Simulation summary

crystal; space group; case; functional; remark; result
AlB3N3P; Pmm2; -; MACE-MPA-0 (machine-learned potential); doubtful: it includes the strain energy of another functional's geometry; formation enthalpy -0.5 eV atom⁻¹
In3Ga2P3As2; Imm2; +1.5% biaxial strain in the (010) plane; r²SCAN; -; electron effective mass 0.05 m₀
Cs2AgAsCl6; P4/mmm; -; PBEsol; -; "C33 37.14 GPa; C44 10.92 GPa; ν (Hill average) 0.285; aggregate compressional wave velocity VP 3.533 km/s; polycrystalline transverse sound velocity 1.938 km/s; Debye temperature (elastic) 213.1 K"
Au2CuInSb; P3m1; -; PET-OMAD-S (machine-learned potential); without LO-TO splitting; highest-frequency Γ mode without LO–TO splitting 165 1/cm